First-principles data

hydroxylated monoclinic ZrO2(-111), with 2.3 terminal OH, 2.3 bridging OH and 2.3 H2O per nm², surface O atom (bonded to 3 Zr, and to Hf of the adsorbate; 1.7 Å below the adsorbate-free surface's top heavy atom) beside the adsorbed product of the step O-H* + Hf(NEtMe)4 → O-Hf(NEtMe)3* + HNEtMe, coverage 0.75 per nm² by r2SCAN+rVV10 (remark: the product may have lower forms) -> shortest bond length O-Zr 2.12 Å, longest bond length O-Zr 2.39 Å, bond length O-Hf (to the adsorbate) 2.29 Å